Task: estimate the SevenNet-0 (machine-learned potential) result for rhombohedral Ga4AlInN6 (space group R3) (+1% (11-20) biaxial strain).
Answer: volume per atom 12.3 Å³ per atom